We ran r²SCAN on the (V(Ti)–H(i)) defect complex in antiferrodistortive SrTiO3 (in the q = -3 charge state) (remark: such values missed their lab check, which had only other elements) and found that its Sr 3d core-electron binding energy shift ΔCEBE referenced to defect-free bulk (initial-state model, mean of 2 atoms at a distance of 3.0 Å from the defect centre) is 0.03 eV, its Sr 3d core-electron binding energy shift ΔCEBE referenced to defect-free bulk (initial-state model, mean of 2 atoms at a distance of 3.1 Å from the defect centre) is 0.01 eV, its initial-state Ti 2p core-level binding energy shift relative to the pristine crystal for an atom 3.4 Å from the defect center is 0.00 eV, its Sr 3d core-electron binding energy shift ΔCEBE referenced to defect-free bulk (initial-state model, mean of 4 atoms at a distance of 3.5 Å from the defect centre) is 0.03 eV, its initial-state Ti 2p core-level binding energy shift relative to the pristine crystal for an atom 3.8 Å from the defect center is -0.58 eV and its average initial-state Ti 2p core-level shift (CLS, binding-energy scale) from pristine bulk for 2 atoms in the shell 3.9 Å from the defect center, lower in value of the shell's 2 environments is -0.64 eV.